At the the study of a defect (r2SCAN, against HSE06's band edges, with one trapped carrier's self-interaction removed) level, the Na_i defect in erbium oxide fluoride [No. 14] shows an energy of formation of the defect with the Fermi energy at the gap centre, in the growth limit that favours it of 0.37 eV and an E_f(Na_i) at EF = E_VBM + Eg/2 with μ_Na at its elemental value of 0.37 eV.